DFT results

crystal; case; functional; remark; result
F-terminated Si(111) (one F per top Si atom) with 10.4 F per nm² additionally adsorbed; reaction F(g) → F(surface), 1.15 nm² surface cell; HSE06//r2SCAN+rVV10; "r2SCAN+rVV10 missed its lab check on metals; a rebuilt layer, which a real surface needn't reach"; mean reaction energy between zero coverage and this coverage -4.69 eV
HF-dosed-and-adsorbed Ge(100)(2×1)-H (one H atop each dimer atom, 2.3 HF taken up per nm²); reaction HF(g) → HF(surface, split or whole), 1.28 nm² surface cell; RPBE//r2SCAN+rVV10; "r2SCAN+rVV10 missed its lab check on metals; a rebuilt layer, which a real surface needn't reach"; "mean reaction energy between zero coverage and this coverage -0.10 eV; incremental reaction energy, averaged from 1.6 per nm² up to this coverage -0.04 eV"
initially clean β-Si3N4(10-10) with 6.0 H/nm² adsorbed; reaction 1/2 H2(g) → H(surface), 1.32 nm² surface cell; HSE06//r2SCAN+rVV10; "not checked against measurements; a rebuilt layer, which a real surface needn't reach"; "mean reaction energy between zero coverage and this coverage -1.67 eV; incremental reaction energy, averaged from 4.5 per nm² up to this coverage -1.50 eV"
restructured C54 TiSi2(001) with 11.5 F nm⁻² adsorbed on the initially bare surface; reaction HF(g) → F(surface) + 1/2 H2(g), 1.57 nm² surface cell; rev-vdW-DF2//r2SCAN+rVV10; "not checked against measurements; a rebuilt layer, which a real surface needn't reach"; mean reaction energy between zero coverage and this coverage -1.45 eV
initially bare α-quartz SiO2(0001), closed by siloxane bridges, after replacing 7.0 O per nm² by S; reaction O(surface) + H2S(g) → S(surface) + H2O(g), 1.44 nm² surface cell; HSE06//r2SCAN+rVV10; not checked against measurements; "mean reaction energy between zero coverage and this coverage 1.25 eV; incremental reaction energy, averaged from 4.9 per nm² up to this coverage 1.25 eV"
F adsorbed on clean ZrN(100), coverage 4.8 nm⁻²; reaction HF(g) → F(surface) + 1/2 H2(g), 0.84 nm² surface cell; r2SCAN+rVV10; not checked against measurements; mean reaction energy between zero coverage and this coverage -2.35 eV
GaN(10-10) with F singly capping each top Ga and H singly capping each top N, after replacing 3.0 N per nm² with 3 F each; reaction N(surface) + 3/2 F2(g) → 3 F(surface) + 1/2 N2(g), 0.99 nm² surface cell; RPBE//r2SCAN+rVV10; "not checked against measurements; a rebuilt layer, which a real surface needn't reach"; mean reaction energy between zero coverage and this coverage -7.94 eV
fluorinated hexagonal La2O3(0001) with F in a reconstructed form, loaded with 0.8 HF molecules per nm²; reaction HF(g) → HF(surface, split or whole), 1.20 nm² surface cell; r2SCAN+rVV10; "not checked against measurements; a rebuilt layer, which a real surface needn't reach"; mean reaction energy between zero coverage and this coverage -1.34 eV
Cl-covered Au(100) at a coverage of 5.9 Cl atoms/nm², starting from the clean surface; reaction Cl(g) → Cl(surface), 1.34 nm² surface cell; RPBE//r2SCAN+rVV10; r2SCAN+rVV10 missed its lab check; mean reaction energy between zero coverage and this coverage -2.06 eV
initially bare 4H-SiC(11-20), after adsorbing 7.5 F per nm²; reaction HF(g) → F(surface) + 1/2 H2(g), 1.07 nm² cell; rev-vdW-DF2//r2SCAN+rVV10; r2SCAN+rVV10 missed its lab check on metals; mean reaction energy between zero coverage and this coverage -1.61 eV
O-covered Rh(111) at a coverage of 16.1 O atoms/nm², starting from the clean surface; reaction H2O(g) → O(surface) + H2(g), 0.75 nm² surface cell; RPBE//r2SCAN+rVV10; "r2SCAN+rVV10 missed its lab check; r2SCAN+rVV10's magnetism here may be an artefact"; mean reaction energy between zero coverage and this coverage 1.59 eV
S-covered Ag(111) at a coverage of 4.6 S atoms/nm², starting from the clean surface; reaction H2S(g) → S(surface) + H2(g), 0.86 nm² surface cell; r2SCAN+rVV10; "this method missed its lab check; a rebuilt layer, which a real surface needn't reach"; mean reaction energy between zero coverage and this coverage -0.57 eV
initially bare rutile GeO2(110), after replacing 0.9 O per nm² by S; reaction O(surface) + H2S(g) → S(surface) + H2O(g), 1.07 nm² surface cell; RPBE//r2SCAN+rVV10; "not checked against measurements; sensitive to the slab's thickness"; mean reaction energy between zero coverage and this coverage 0.12 eV
cubic TaN(100) + 20.8 O/nm² (adsorbed on the bare surface); reaction H2O(g) → O(surface) + H2(g), 0.77 nm² surface cell; r2SCAN+rVV10; "not checked against measurements; a rebuilt layer, which a real surface needn't reach; r2SCAN+rVV10's magnetism here may be an artefact; the slab may be too thin; the starting surface has a lower form"; mean reaction energy between zero coverage and this coverage -1.91 eV